- gallium zinc oxide (amorphous, 1 Ga per 5 Zn), Zn atom (bonded to 4 O; 2.83 Å from the defect) at an O vacancy (charge 0; the missing O was bonded to 1 Ga and 2 Zn; nearest metals Ga at 1.6 Å, Zn at 1.7 Å, Zn at 2.4 Å, Zn at 2.8 Å and Zn at 2.8 Å): r2SCAN (remark: such values missed their lab check; a learned potential made the glass) ⁶⁷Zn C_Q 17.2 MHz, electric field gradient asymmetry parameter 0.26
- amorphous InGaZnO_x (In/Ga/Zn molar ratio 5/1/6), Zn atom (bonded to 4 O; 3.72 Å from the defect) at an O vacancy (charge +2; the missing O was bonded to 4 In; nearest metals In at 1.7 Å, In at 2.1 Å, In at 2.3 Å, In at 2.5 Å and Zn at 3.2 Å): HSE06 on r2SCAN geometries (remark: such values missed their lab check; a learned potential made the glass; includes a lasting rearrangement of the glass) ⁶⁷Zn C_Q 24.1 MHz
- indium zinc oxide (amorphous, 1 In per 3 Zn), Zn atom (bonded to 4 O at 1.91 to 2.19 Å), undefected host, quenched structure no. 4: LAK on r2SCAN geometries (remark: such values missed their lab check; a learned potential made the glass) ⁶⁷Zn C_Q -26.9 MHz
- low-density a-InGaZnO4 (ρ = 4.75 g/cm³), Zn atom (bonded to 4 O; 2.71 Å from the defect) at interstitial H (charge -1; as a hydroxyl; nearest metals In at 2.6 Å, Zn at 2.7 Å, In at 2.7 Å, Ga at 3.0 Å and Ga at 3.1 Å): r2SCAN (remark: such values missed their lab check; a learned potential made the glass; metals trap two of the electrons, and in HSE06 such forms are almost never as stable as charge +1) ⁶⁷Zn C_Q 43.4 MHz, electric field gradient asymmetry parameter 0.44
- amorphous InGaZnO_x (In/Ga/Zn molar ratio 1/1/2), Zn atom (bonded to 4 O at 1.92 to 2.07 Å), undefected host, quenched structure no. 5: r2SCAN (remark: such values missed their lab check; a learned potential made the glass) ⁶⁷Zn C_Q -20.5 MHz, electric field gradient asymmetry parameter 0.15
- amorphous InGaZnO_x (In/Ga/Zn molar ratio 2/1/1), Zn atom (neighbours O at 1.95, 2.00 and 2.01 Å; H at 1.65 Å; nearest metal Zn at 3.02 Å; 1.65 Å from the defect) at an O vacancy holding one H (charge -1; as H on metal; the missing O was bonded to 1 In, 1 Ga and 2 Zn; nearest metals In at 1.8 Å, Zn at 2.0 Å, Zn at 2.3 Å, Ga at 2.7 Å and Ga at 3.5 Å): r2SCAN (remark: such values missed their lab check; a learned potential made the glass; it may ionize in a larger cell; metals trap two of the electrons, and in HSE06 such forms are almost never as stable as charge +1) ⁶⁷Zn C_Q 19.6 MHz, electric field gradient asymmetry parameter 0.67
- amorphous InGaZnO_x (In/Ga/Zn molar ratio 2/2/1), Zn atom (bonded to 5 O; 2.76 Å from the defect) at interstitial H (charge +1; as a hydroxyl; nearest metals Ga at 2.4 Å, In at 2.5 Å, Zn at 2.8 Å, Ga at 2.9 Å and In at 3.4 Å): LAK on r2SCAN geometries (remark: such values missed their lab check; a learned potential made the glass) ⁶⁷Zn C_Q -21.6 MHz
- amorphous InGaZnO_x (In/Ga/Zn molar ratio 2/1/2), Zn atom (bonded to 4 O at 1.92 to 2.03 Å), undefected host, quenched structure no. 1: r2SCAN (remark: such values missed their lab check; a learned potential made the glass) ⁶⁷Zn C_Q -19.7 MHz, electric field gradient asymmetry parameter 0.79
- amorphous InGaZnO_x (In/Ga/Zn molar ratio 1/3/6), Zn atom (bonded to 4 O at 1.92 to 2.07 Å), undefected host, quenched structure no. 4: LAK on r2SCAN geometries (remark: such values missed their lab check; a learned potential made the glass) ⁶⁷Zn C_Q 19.1 MHz
- amorphous InGaZnO_x (In/Ga/Zn molar ratio 3/1/2), Zn atom (bonded to 4 O at 1.86 to 2.19 Å), undefected host, quenched structure no. 7: r2SCAN with semicore states (remark: such values missed their lab check; a learned potential made the glass) ⁶⁷Zn C_Q -33.7 MHz
- amorphous Ga-Zn oxide (Ga:Zn = 1:2), Zn atom (bonded to 4 O; 2.49 Å from the defect) at interstitial H (charge +1; as a hydroxyl; nearest metals Zn at 2.5 Å, Zn at 2.5 Å, Zn at 2.7 Å, Zn at 2.9 Å and Zn at 3.2 Å): r2SCAN (remark: such values missed their lab check; a learned potential made the glass; includes a lasting rearrangement of the glass) ⁶⁷Zn C_Q -30.6 MHz, electric field gradient asymmetry parameter 0.57
- amorphous In-Zn oxide (In:Zn = 1:1), Zn atom (bonded to 4 O at 1.92 to 2.12 Å), defect-free, quenched sample 4: HSE06 on r2SCAN geometries (remark: such values missed their lab check; a learned potential made the glass) ⁶⁷Zn C_Q 23.5 MHz